* Pd₃Pt₃Rh₂ in C222, no. 21: hybrid DFT (HSE06) calculated band-gap energy 0.00 eV
* Co2RhNi2Al5 in Amm2, -1% biaxial strain in the (010) plane: DFT-PBEsol calculated band-gap energy 0.00 eV
* Hg₃Se₄Te₂Zn₃ in Cm, no. 8, +0.8% equibiaxial strain in (100): hybrid DFT (HSE06) calculated band-gap energy 0.74 eV
* ScWF6 in Fm-3m: DFT-PBEsol calculated band-gap energy 0.00 eV